Simulation summary

We ran HSE on Y6NiS4 in Cmcm and found that its computed band gap is 0.00 eV. When trigonal rubidium barium chromium chloride RbBaCrCl$_6$ in P$\bar{3}$1c is calculated with r2SCAN+U+rVV10, the computed band gap is 3.08 eV. When orthorhombic In$_4$PSb$_3$ in Pmm2 is calculated with GW (G₀W₀@HSE06), the computed band gap is 0.28 eV. When orthorhombic Sr$_5$Pb$_4$ intermetallic in Pnma is calculated with HSE, the computed band gap is 0.00 eV. We ran r²SCAN on monoclinic rubidium calcium oxide Rb$_2$Ca$_2$O$_3$ in P2$_1$/c and found that its computed band gap is 3.05 eV. We ran HSE on monoclinic thallium mercury fluoride TlHg$_3$F$_7$ in C2/m and found that its computed band gap is 3.10 eV. When monoclinic gallium hafnium chloride Ga$_3$HfCl$_7$ in Cm is calculated with HSE, the computed band gap is 3.51 eV. We ran r²SCAN on rhombohedral BiO$_8$S$_2$Tl in R$\bar{3}$ and found that its computed band gap is 4.75 eV. We ran r²SCAN on Heusler Co2MnSb in Fm-3m and found that its computed band gap is 0.00 eV. We ran r²SCAN on tetragonal chromium palladium arsenide CrPd$_5$As in P4/mmm and found that its computed band gap is 0.00 eV. We ran r²SCAN on orthorhombic Ba$_2$OS$_3$Ta in Immm and found that its computed band gap is 0.00 eV. We ran r2SCAN+rVV10 on C16H18N2Zn in P-1 and found that its computed band gap is 1.76 eV.